DFT results

When interstitial B in TaC (Fm-3m) (most stable site, B next to 3 C and 1 Ta) is calculated with r2SCAN, the lowest of the three local vibrational mode energies of B (host atoms fixed) is 84 meV, the ħω_2 of B in the frozen host (ω1 ≤ ω2 ≤ ω3) is 84 meV and the highest B vibrational frequency ħω in the rigid-lattice approximation is 96 meV.
When the B interstitial (B_i) in cubic RuSi (Pm-3m) (most stable position, B coordination: 2 Si + 4 Ru) is calculated with r2SCAN, the lowest of the three local vibrational mode energies of B (host atoms fixed) is 78 meV, the ħω_2 of B in the frozen host (ω1 ≤ ω2 ≤ ω3) is 78 meV and the highest B vibrational frequency ħω in the rigid-lattice approximation is 118 meV.